Compound & Case & Method & Remark & Result \\
\hline
gas-phase reaction TaI5 + NH3 → TaI4(NH2) + HI & - & ωB97M-V//PBE0-D3(BJ) & not checked against measurements & reaction enthalpy at 298 K 3.3 kJ/mol; Gibbs energy of reaction at 298 K and 1 bar 1 kJ/mol; Gibbs energy of reaction at 500 K and 1 bar -2 kJ/mol; Gibbs energy of reaction at 700 K and 1 bar -6 kJ/mol \\
OH-terminated SiO$_2$(101) (α-cristobalite, single silanols, 4.9 OH nm⁻²) & etch step (*O)SiF3 + SF4(g) → *OSF3 + SiF4(g) (SF4 breaking the last Si-O back bond; once the site has reacted with 2 HF), 1.63 nm² slab model & transition-state theory on rev-vdW-DF2//r2SCAN+rVV10 & r2SCAN+rVV10 missed its lab check on barriers & log10 of the rate of crossing the barrier in s⁻¹ (from the gas at 1 Torr, per free site, 25 °C) -10.3; log10 of the rate of crossing the barrier in s⁻¹ (from the gas at 1 Torr, per free site, 250 °C) -6.5; log10 of the rate of crossing the barrier in s⁻¹ (from the gas at 1 Torr, per free site, 600 °C) -4.3; log10 of the rate constant of crossing the barrier in s⁻¹ (from the adsorbed state, 25 °C) -6.0; log10 of the rate constant of crossing the barrier in s⁻¹ (from the adsorbed state, 250 °C) 0.8; log10 of the rate constant of crossing the barrier in s⁻¹ (from the adsorbed state, 600 °C) 4.5 \\
the reaction MoOCl4* → MoOCl3* + Cl* on Mo(321) precovered with 10.8 H per nm² & 1.11 nm² cell & RPBE//rev-vdW-DF2 & the top lies below the separated reactants or products & energy of the transition state relative to the gas-phase reactant -2.68 eV; energy of the transition state less that on the clean surface, both relative to the gas 1.91 eV \\
hydroxylated α-Al$_2$O$_3$(0001) termination with 15.3 μ-OH/nm² & O atom (in H2HfO2; bonded to H and Hf; one of 2 alike) of the adsorbed product of the step O-H* + O-Hf(OH)3* → (O)2Hf(OH)2* + H2O (earlier: HfCl4 binds at O-H and loses Cl as HCl, then H2O replaces the grafted group's Cl with OH, releasing HCl (three times)), θ = 0.73 nm⁻² & HSE06 ΔSCF on r2SCAN+rVV10 geometries & not checked against measurements; the product may have lower forms & core-level O 1s binding-energy shift (relative to O bonded to 2 H in gaseous H2O) -4.51 eV \\
gas-phase reaction GaHMe2 → GaHMe + Me & - & PBE0-D3(BJ) & - & Ga-C distance to the leaving ligand in the reactant 1.959 Å; total Wiberg-Mayer bond order to the leaving ligand 0.90; relaxed force constant of the bond that breaks 232 N/m; Bader charge on the leaving ligand in the reactant -0.43 e; electronic dissociation energy to unrelaxed fragments 359 kJ/mol \\
the reaction Al(iPr-amd)Cl* → Al(iPr-amd)* + Cl* on Al/Co-terminated CoAl(110) & iPr-amd: N,N'-diisopropylacetamidinate & rev-vdW-DF2 & this method missed its lab check; the program warned about an electronic state & activation barrier from the adsorbed reactant 0.12 eV \\
a 2-atom Al cluster on Si(111), with one H on each top Si atom & - & r2SCAN+rVV10 & this method missed its lab check; reactions weren't searched for, so a lower one may exist & energy of a form that breaks surface bonds, relative to the lowest intact form -1.27 eV \\
bare Ru(0001) substrate & ordered monolayer of the thiol C8H18S (R-SH → RS* + ½ H2, R = octyl), molecular coverage 5.29 nm⁻², 1 per periodic cell & rev-vdW-DF2 & this kind of calculation missed its lab check & monolayer thickness (from the uncoated surface's top atom to the molecules', not counting H) 11.0 Å \\
4H-SiC & interstitial Mo (Mo$_\text{i}$), net magnetization 3 μB (q = +3), 2 μB (q = +2) & HSE06 hybrid DFT & the spin is unsure & transition level above valence band (+3/+2) 0.36 eV; transition level below conduction band (+3/+2) 2.78 eV \\
the gas-phase ion-pair formation e⁻ + HNO3 → HONO⁺ + O⁻ + e⁻ & parent molecule: nitric acid & CCSD(T)//ωB97X-D3(BJ) & not checked against measurements & thermochemical threshold energy at 0 K 12.54 eV \\
an O vacancy with added 2 F near the interface of amorphous HfO2 on amorphous InGa3Zn2O8 & 0.1 Å into the amorphous HfO2 from interface 2 & HSE06 hybrid DFT & one site in one model; not checked against measurements & binding energy (positive if bound) relative to 2 free F atoms (charge 0 before and after) 9.70 eV \\
gaseous GeH2(iPr) & name: dihydrido(isopropyl)germanium & ωB97X-D3(BJ) & - & Hirshfeld charge on the Ge atom 0.19 e; Hirshfeld charge on each lone H on the central Ge -0.07 e; Hirshfeld charge on the isopropyl ligand -0.05 e; Hirshfeld spin population on the Ge atom 0.79; Hirshfeld spin population on each lone H on the central Ge 0.05; Hirshfeld spin population on the isopropyl ligand 0.11 \\